Q: What does HSE give for rhombohedral CsNaInBi [R3m]?
A: The average volume per atom is 42 Å^3/atom.

Task: estimate the MACE-MPA-0 (machine-learned potential) result for monoclinic Al4Te3O3 [Cm] (remark: without LO-TO splitting).
Answer: highest-frequency Γ mode without LO–TO splitting 632 cm^-1

Q: What does HSE06+D3(BJ) give for monoclinic C4H8N2OS [P21/c] (at 2 GPa) (remark: without LO-TO splitting)?
A: The highest-frequency Γ mode without LO–TO splitting is 3583 cm^-1.

Q: What does GGA-PBEsol give for hexagonal Au5Cu [P-62m]?
A: The average volume per atom is 16 Å^3/atom.

Task: estimate the rVV10 result for triclinic C9H7N3 [P-1].
Answer: formation enthalpy 0.0 eV per atom

Task: estimate the HSE result for Li3AuZn [C2/c].
Answer: density of states within about 0.2 eV of the Fermi energy 0.278 states/eV per atom

Q: What does vdW-DF-cx give for YPt2Ge2 [P4/nmm]?
A: The density of states within about 0.2 eV of the Fermi energy is 0.505 states/eV per atom.

Q: What does PET-OMAD-S (machine-learned potential) give for monoclinic Ca2ZnNSb [P21/m] (-0.5% biaxial strain in the (100) plane)?
A: The average volume per atom is 21 Å^3/atom.

Task: estimate the GGA-PBEsol result for monoclinic In5AlNAs5 [Cm].
Answer: average volume per atom 25 Å^3/atom

Q: What does GGA-PBEsol give for rhombohedral Sc4PdCu2Ga [R-3m]?
A: The density of states within about 0.2 eV of the Fermi energy is 0.745 states/eV per atom.

Task: estimate the OFR2 result for tetragonal Y2InGa2Sb5 [I4mm] (remark: doubtful).
Answer: density of states within about 0.2 eV of the Fermi energy 0.440 states/eV per atom

Q: What does GGA-PBEsol give for La3PtPd8 [R-3m]?
A: The incompressibility is 139 GPa.

Q: What does r²SCAN give for tetragonal PbCoS2 [P4/nmm] (no spin)?
A: The density of states within about 0.4 eV of the Fermi energy is 0.561 states/eV per atom.

Q: What does PET-MAD-S 1.6 (machine-learned potential) give for orthorhombic MgSiSbAs [I212121]?
A: The incompressibility is 52 GPa.

Q: What does HSE06+D3(BJ) give for C2H2N4O12 [P21/c] (+2.4% biaxial strain in the (010) plane) (remark: doubtful)?
A: The orientationally averaged effective hole mass (harmonic average) is 4.423 mₑ.

Q: What does r²SCAN+D3(BJ) give for C6H6N4O2 [P-1] (+2% biaxial strain in the (100) plane, other dimensions held)?
A: The elastic strain energy is 1.135 meV atom⁻¹ and the mean in-plane stress (negative in compression) is 0.937 GPa.

Task: estimate the r²SCAN+rVV10 result for triclinic Ge8H26Al2N4 [P-1].
Answer: conduction-band effective mass 0.56 mₑ

Q: What does r²SCAN+D3(BJ) give for orthorhombic CTe2 (carbon ditelluride) [Pbcn] (at 1 GPa)?
A: The wavenumber of the lowest-lying optical phonon at the Brillouin zone centre (negative if imaginary) is 10.91 cm^-1.

Q: What does HSE12 give for tetragonal Ru2NiAl3 [P4/mmm]?
A: The density of states within about 0.2 eV of the Fermi energy is 0.208 states/eV per atom.

Q: What does MS-B86bl give for Co2NiCu2Al5 [Cm] (on the lattice of Ru2NiCu2Al5)?
A: The density of states within about 0.2 eV of the Fermi energy is 0.489 states/eV per atom.

Task: estimate the r²SCAN result for tetragonal Pt8Sn [I4/mmm] (+1.6% biaxial strain in the (110) plane).
Answer: calculated energy band gap 0.0 eV

Q: What does HSE give for tetragonal K2BaIrO4 [I-4m2] (+2% biaxial strain in the (001) plane, other dimensions held)?
A: The maximum local spin moment is 1.740 μ_B, the elastic strain energy is 7.179 meV atom⁻¹ and the mean in-plane stress (negative in compression) is 3.457 GPa.

Task: estimate the r²SCAN result for monoclinic HfSn3O8 [P2].
Answer: shortest Sn–neighbor distance in the first coordination shell 2.026 Å and maximum distance from Sn to its first-shell neighbors 2.121 Å

Task: estimate the r²SCAN+D3(BJ) result for monoclinic ordered Hf0.5Ti0.5Se2 [C2/c].
Answer: formation enthalpy -1.4 eV per atom

Q: What does HSE give for triclinic Pd6CuAuIn2 [P-1] (+1.6% biaxial strain in the (001) plane)?
A: The density of states within about 0.4 eV of the Fermi energy is 0.282 states/eV per atom, the elastic strain energy is 6.375 meV atom⁻¹ and the mean in-plane stress (negative in compression) is 3.780 GPa.

Task: estimate the GGA-PBEsol result for Rb2CuAuCl2Br4 [I4/mmm] (at 1 GPa) (remark: doubtful: two programs disagree under PBEsol).
Answer: calculated energy band gap 0.2 eV

Q: What does GGA-PBEsol give for rhombohedral Cd3Hg5Se4Te4 [R3m]?
A: The average volume per atom is 32 Å^3/atom.

Task: estimate the r²SCAN result for LaCoNb2O7Br [P4/mmm].
Answer: average volume per atom 15 Å^3/atom

Task: estimate the r²SCAN+rVV10 result for Br [Cmce] (at 4 GPa) (remark: doubtful).
Answer: orientationally averaged effective hole mass (harmonic average) 0.431 mₑ

Q: What does GGA-PBEsol give for tetragonal VRu8 [I4/mmm] (on the lattice of VNi8)?
A: The calculated energy band gap is 0.0 eV.

Task: estimate the r²SCAN+D3(BJ) result for monoclinic Hf2PtS4Se2 [Cm] (remark: doubtful: it includes the strain energy of another functional's geometry).
Answer: formation enthalpy -1.3 eV per atom

Q: What does GGA-PBEsol give for hexagonal RbKNaSb [P63mc]?
A: The c13 is 7.14 GPa, the c33 is 23.58 GPa, the c44 is 7.65 GPa, the Poisson's ratio (Voigt–Reuss–Hill average) is 0.239, the longitudinal sound velocity vl (polycrystalline) is 3.028 km/s and the isotropic aggregate VS is 1.773 km/s.